DFT results

Si₂Cl₆* → 2 SiCl₃* over Si-terminated Mo₃Si(110) bearing 3.0 CO per nm², cell cross-section 1.35 nm^2
functional: rev-vdW-DF2
remark: DFT didn't follow the whole path
Si–Si distance at the transition state (breaking bond): 3.03 angstrom
TS imaginary mode frequency with a frozen slab (absolute value): 53 1/cm
net charge on the adsorbate at the saddle point (Bader partitioning): -1.00 e
zero-point energy correction to the forward activation energy: -0.07 eV

Si₂H₆* → 2 SiH₃* reaction on silicon-terminated tetragonal MoSi₂(112) precovered with 6.5 bromine atoms per nm², cell cross-section 1.24 nm^2
functional: rev-vdW-DF2
remark: the layer has a lower arrangement that the search missed; the surface itself rearranges; DFT didn't follow the whole path
Si–Si distance at the transition state (breaking bond): 2.61 angstrom
TS imaginary mode frequency with a frozen slab (absolute value): 105 1/cm
net charge on the adsorbate at the saddle point (Bader partitioning): 0.18 e
zero-point energy correction to the forward activation energy: 0.02 eV